Computed values

| Formula | Space group | System | Functional | Remark | Result |
|---|---|---|---|---|---|
| the reaction 6 Al3Ti(s) + Al(C2H5)3(g) → 6 TiC(s) + 19 Al(s) + 15/2 H2(g) | - | - | r²SCAN+rVV10//rev-vdW-DF2 | this method missed its lab check, putting depositions too far uphill | electronic energy of reaction 0.39 eV; free energy of reaction, ΔG_r, at 200 °C and a partial pressure of 1 bar for each gas -4.83 eV; free energy of reaction, ΔG_r, at 300 °C and a partial pressure of 1 bar for each gas -5.59 eV; free energy of reaction, ΔG_r, at 400 °C and a partial pressure of 1 bar for each gas -6.35 eV |
| Be–Xe pair (neutral atoms, isolated) | - | lowest electronic state identified | scalar-relativistic r²SCAN | - | ε_HOMO(R = 0.4 Å) -2.17 eV; ε_HOMO(R = 0.45 Å) -1.32 eV; ε_HOMO(R = 0.5 Å) -2.83 eV; ε_HOMO(R = 0.6 Å) -2.70 eV; ε_HOMO(R = 0.7 Å) -2.42 eV; ε_HOMO(R = 0.8 Å) -2.52 eV |
| InGaZnO4 with an amorphous structure | - | 24 In atoms, pristine structure from quench run 6 | r²SCAN | such values missed their lab check, which had only other elements; a learned potential made the glass | mean absolute ¹¹⁵In quadrupolar coupling constant C_Q over all sites 191 MHz; mean absolute ¹¹⁵In C_Q of the 7 InO5 sites 212 MHz; mean absolute ¹¹⁵In C_Q of the 16 InO6 sites 176 MHz |
| amorphous In-Ga-Zn oxide (In:Ga:Zn = 2:2:1) | - | Ga atom (bonded to 5 O; 3.50 Å from the defect) at interstitial H (charge -1; as H on metal; nearest metals In at 1.9 Å, In at 2.0 Å, Zn at 2.5 Å, Ga at 2.7 Å and Zn at 3.1 Å) | HSE06 on r²SCAN geometries | such values missed their lab check; a learned potential made the glass; usually not the lowest form at this charge; includes a lasting rearrangement of the glass; the sign means little, as η is near 1 | ⁷¹Ga QCC (C_Q) 13.9 MHz |
| fourth transition state in the aqueous cleavage of the Ge-O bond of GeF3-OGe(OH)3 (a cluster model of GeO2) by HF | - | 3 further explicit waters, etchant at 1 mol/L, associative path; at this point: H transfer | ωB97M-V/SMD//B3LYP-D4 | - | Wiberg bond index (WBI) for the Ge-O bond to the departing group 0.36; IAO partial charge of the central Ge 1.87 e; net atomic charge of the leaving O from IAO population analysis -0.77 e |
| the reaction CH2C(CH)CH2* + O* → CH2C(C)CH2* + OH* on Ru(10-15) | - | - | RPBE//rev-vdW-DF2 | - | transition-state energy relative to the separately adsorbed reactants 1.68 eV |
| low quartz (silica) | - | P-B pair (PSi–BSi), charge +1, spin 1/2, about C1 symmetry, nucleus: B with 4 O at 1.39 to 1.51 Å, part of the defect, 1.47 Å from the atom with the most spin | r²SCAN on HSE06 geometries | in a test radical the isotropic part was over 25% off the all-electron value | isotropic ¹¹B hyperfine coupling constant -19.5 MHz; axial part b of the boron-11 hyperfine tensor (where A∥ = a + 2b) -2.14 MHz |
| a-GaZnO (Ga:Zn = 1:2) | - | O atom (neighbours Ga at 1.80 Å (which has 3 O), Zn at 1.87 Å (4 O), Zn at 1.91 Å (4 O); 2.91 Å from the defect) at an O vacancy (charge +1; the missing O was bonded to 2 Ga and 1 Zn; nearest metals Ga at 1.7 Å, Zn at 1.9 Å, Zn at 2.5 Å, Ga at 3.2 Å and Zn at 3.6 Å) | r²SCAN | a learned potential made the glass; this form is never the stable one in HSE06 | s contribution to the local spin moment in the PAW sphere 0.004 electrons; l = 1 projected spin population in the atom's PAW augmentation sphere 0.054 electrons |
| F substituting for N in a TiN(001)/monoclinic HfO2(010)/TiN(001) stack | - | in the interfacial atomic layer of the electrode at interface 1, 5 Ti nearest neighbours, areal density 9.4×10¹³ cm⁻² | PBEsol | one site in one model; not checked against measurements | formation energy at the metal gate Fermi level, chemical potentials from F2 and N2 molecules -1.40 eV |
| decomposition of chemisorbed or physisorbed AlH3I to surface-bound AlH2I and H on Al/Sc-terminated Al3Sc(111) | - | - | harmonic transition-state theory on RPBE//rev-vdW-DF2 | a pose with a barely broken bond is lower; the saddle has no imaginary mode on a rigid slab | log10 of the forward rate constant in s⁻¹ at 200 °C 12.5; log10 of the forward rate constant in s⁻¹ at 300 °C 12.5; log10 of the forward rate constant in s⁻¹ at 400 °C 12.5 |
| gaseous Zn(NEt2)2 | - | name: bis(diethylamido)zinc | ωB97X-D3(BJ) | - | net atomic charge of zinc in the Hirshfeld scheme 0.49 e; Hirshfeld charge on each diethylamido ligand -0.25 e |
| H transfer from adsorbed cyclo[CH2CH2CH2CH2CH2CH2CH2CH2] to the Si-terminated PtSi(011) surface (indexed with b < a < c) to form adsorbed cyclo[CH2CH2CH2CH2CH2CH2CH2CH] | - | - | harmonic transition-state theory on r²SCAN+rVV10//rev-vdW-DF2 | the same calculation in rev-vdW-DF2 missed its lab check on barriers | log10 of the forward rate constant in s⁻¹ at 200 °C 1.9; log10 of the forward rate constant in s⁻¹ at 300 °C 3.7; log10 of the forward rate constant in s⁻¹ at 400 °C 5.0; log₁₀(k_−1/s⁻¹), reverse step, per site with θ = 1 for each reacting adsorbate, T = 300 °C -7.2; log10 of the fraction of gas-phase collisions with the surface that lead to reaction at 300 °C -7.3 |
| gas-phase dissociative electron attachment e⁻ + GaMe2I → GaMe2 + I⁻ | - | - | CCSD(T)//ωB97X-D3(BJ) | not checked against measurements | thermodynamic energy threshold E_thr at 0 K 0.48 eV |
| a-InZnO (In:Zn = 1:3) | - | In atom (bonded to 6 O; 2.58 Å from the defect) at interstitial H (charge -1; as a hydroxyl; nearest metals Zn at 2.4 Å, In at 2.5 Å, Zn at 2.6 Å, In at 2.6 Å and Zn at 2.8 Å) | r²SCAN | not checked against measurements; a learned potential made the glass; metals trap two of the electrons, and in HSE06 such forms are almost never as stable as charge +1; includes a lasting rearrangement of the glass; without the cell's charged background, about 0.2 eV higher per unit of positive charge; with the core hole its sign may differ | initial-state In 1s core-level binding energy shift relative to the In average in the defect-free film -0.22 eV; ΔE_B(In 1s, initial state) with respect to the same site in the defect-free cell -0.07 eV |
| isolated slab with 12 metal-atom layers built from bulk ferroelectric Pca21 Hf0.5Zr0.5O2 in the (001) orientation | - | 1 × (F⁻ adsorbate on the positive side, substitutional F at an O site on the negative side) per 26 Å² cell, Hf and Zr occupying alternate planes, polar along c | r²SCAN+rVV10 | not checked against measurements | ratio of mid-film to bulk polar displacement along the bulk polar direction 108 %; magnitude of the in-plane relative cation–anion displacement in the middle of the slab 0.002 angstrom; polar displacement Δz (cation minus anion) in the central layers of the slab, toward the positive surface 0.313 angstrom |
| β-ZrF4(100) | - | reaction Zr* + F* + SiH4(g) → ZrH* + SiH3F(g) at a top Zr atom (originally bonded to 6 F), 1.54 nm² cell | HSE06-D3(BJ)//r²SCAN+rVV10 | not checked against measurements | reaction energy for uptake of the ligand 1.09 eV |
| Si(NHSiH3)3-NH2 + H3O⁺ acid hydrolysis reaction in water (Si–N cleavage, silicon nitride cluster model) | - | extra explicit waters: 3, etchant: 1 M, mechanism: associative | LC-ωPBE-D3(BJ)/SMD//B3LYP-D4 | this method missed its lab check; the change with temperature is unreliable; ωB97M-V's Si-N barriers are far below those from measured etch rates | log10 of the pseudo-first-order Eyring rate constant per bond in s⁻¹ at 80 °C and 1 mol/L etchant 7.9; log10 of the pseudo-first-order Eyring rate constant per bond in s⁻¹ at 160 °C and 1 mol/L etchant 7.6 |
| gas-phase reaction Ti(N(CH3)2)4 + SiH(NH2)3 → TiH(N(CH3)2)3 + Si(NH2)3(N(CH3)2) | - | second reactant: a molecular model of a hydride on nitride; surface modeled: silicon nitride | ωB97M-V//ωB97X-D3(BJ) | - | Eckart transmission coefficient for the highest-energy transition state at 100 °C 1; Eckart transmission coefficient for the highest-energy transition state at 200 °C 1; Eckart transmission coefficient for the highest-energy transition state at 300 °C 1; Eckart transmission coefficient for the highest-energy transition state at 400 °C 1 |
| palladium at the [1-10] tilt Σ3 (111) symmetric coincidence-site-lattice grain boundary in BCC Mo | - | areal solute density 1/0.69 nm⁻² | r²SCAN | not checked against measurements | free-surface segregation energy, ΔE_seg^FS, relative to substitutional solute in bulk Mo, for the lowest-energy site on either fracture surface (negative = segregation favored) -1.70 eV |
| the gas-phase insertion ZrCl4 + SiH2 → Zr(SiH2Cl)Cl3 | - | - | ωB97X-D3(BJ) | - | length of the first reactant's zirconium–chlorine bond undergoing reaction 2.31 angstrom; first-reactant Mayer bond order for the Zr–Cl bond that undergoes reaction 1.12; q(Zr) (Hirshfeld, reactant 1) 0.63 e |
| fcc cobalt | - | Si substitutional (SiCo) | RPBE | this method missed its lab check | hydrostatic strain-induced shift in formation energy at ΔV/V = -1.5% -16 meV; hydrostatic strain-induced shift in formation energy at ΔV/V = +1.5% 16 meV; change in defect formation energy at -2% biaxial strain in the (111) plane -36 meV; change in defect formation energy at +2% biaxial strain in the (111) plane 28 meV; formation energy change ΔE_form (uniaxial stress ∥ [100], -1% strain) -4 meV; formation energy change ΔE_form (uniaxial stress ∥ [100], +1% strain) 2 meV |
| production of OH⁻ plus CoCl by dissociative attachment of a free electron to vapor-phase CoCl(OH) | - | - | ωB97M-V//ωB97X-D3(BJ) | not checked against measurements | thermodynamic energy threshold E_thr at 0 K 2.34 eV |
| substitutional Sb at a top-layer Al site of the Al-terminated γ-TiAl(110) surface | - | Miller indices in the 4-atom cell setting | RPBE on rescaled rev-vdW-DF2 geometries | the same calculation in rev-vdW-DF2 missed its lab check on pure metals | substitution energy of Sb for Al (Sb referenced to gas-phase SbH3 minus 3/2 H2, Al to solid Al) -1.89 eV; segregation energy E_seg with respect to the same type of site at a depth of 5.5 Å (negative if this site is favoured) -1.26 eV |
| zinc blende ZnO co-doped with 25% Li and 25% Sc on the cation sites | - | unstressed, disorder represented by a single Zn24Li12Sc12O48 quasirandom cell | HSE06 on r²SCAN+rVV10 geometries | not checked against measurements | valence-band-edge shift from the wurtzite phase, referenced to the anions -0.23 eV; conduction band minimum relative to that of the wurtzite phase, anion-aligned -0.12 eV |
| aqueous cleavage of the Si-C bond of Si(OH)3-C≡CH (a cluster model of a low-k film, as made or after a plasma) by OH⁻ | - | extra explicit waters: 3, etchant: 1 M, mechanism: associative | LC-ωPBE-D3(BJ)/SMD//B3LYP-D4 | this method missed its lab check; the change with temperature is unreliable | log10 of the pseudo-first-order Eyring rate constant per bond in s⁻¹ at 80 °C and 1 mol/L etchant 4.1 |
| monoclinic ZrO2 | P21/c | vacancy of O, on the O site with 3 Zr neighbours at a mean 2.09 Å, net spin 0 μB at charge +2 and 1 μB at charge +1 | HSE06 | the host also self-traps holes; such energies were too low in their lab check | vertical PL energy, valence band hole captured by the defect at q = +1 2.55 eV; vertical absorption energy for exciting a valence band electron to the defect at charge +2 4.80 eV |
| the gas-phase dissociative ionization e⁻ + HfCpF3 → HfCpF2 + F⁺ + 2 e⁻ | - | - | PBE0-D3(BJ)//ωB97X-D3(BJ) | not checked against measurements | thermodynamic energy threshold E_thr at 0 K 24.00 eV |
| amorphous Al2O3 with 7.2 OH per nm² | - | reaction O-H* + APTES → O-Si(OEt)2(C3H8N)* + EtOH (APTES = (3-aminopropyl)triethoxysilane), 1.11 nm² cell, gas at 10 Pa | transition-state theory on optB88-vdW//r²SCAN+rVV10 | not checked against measurements; one patch of a glass that a learned potential made; the slab has a lower form | E_a for desorption of the gaseous product (Arrhenius, 250 °C) 1.03 eV; base-10 logarithm of the product desorption rate constant in s⁻¹ at 250 °C 7.2 |
| transition state for SiCl(CH3)3 + Si(OOH)(OSiH3)3 → Si(CH3)3(OOSi(OSiH3)3) + HCl in the gas phase | - | singlet path; second reactant: a molecular model of a hydroperoxide; surface modeled: silica | ωB97X-D3(BJ) | - | length of the forming H–Cl bond 1.99 angstrom; BO_Mayer(H–Cl) of the forming bond 0.16 |
| gaseous SnH2(py) | - | name: dihydrido(pyridine)tin | CCSD(T)//ωB97X-D3(BJ) | not checked against measurements | ionization energy without geometry relaxation 7.44 eV; AIE 6.89 eV; EA (vertical) 0.19 eV; EA (adiabatic) 0.62 eV; anion VDE 0.80 eV |
| an isolated pair of neutral Al and Pd atoms | - | lowest electronic state found, positive if the Pd end is positive | scalar-relativistic r²SCAN | - | electric dipole moment at an internuclear distance of 0.2 Å -0.74 D; electric dipole moment at an internuclear distance of 0.25 Å -1.74 D; electric dipole moment at an internuclear distance of 0.3 Å -2.56 D; electric dipole moment at an internuclear distance of 0.35 Å -1.73 D; electric dipole moment at an internuclear distance of 0.4 Å 0.00 D; electric dipole moment at an internuclear distance of 0.45 Å 0.19 D |
| c-[CCCH2CH2CCHCH2CH2]* + O* → c-[CCCH2CH2CHCCH2CH]* + OH* on Ir(211) | - | - | harmonic transition-state theory on rev-vdW-DF2 | this method missed its lab check on barriers; the barrier may be too low, as DFT didn't follow the whole path | log₁₀(k_1/s⁻¹), forward step, per site with θ = 1 for each adsorbed reactant, T = 200 °C -9.2; log₁₀(k_1/s⁻¹), forward step, per site with θ = 1 for each adsorbed reactant, T = 300 °C -5.3; log₁₀(k_1/s⁻¹), forward step, per site with θ = 1 for each adsorbed reactant, T = 400 °C -2.5; log₁₀(k_−1/s⁻¹), reverse step, per site with θ = 1 for each reacting adsorbate, T = 300 °C -5.4 |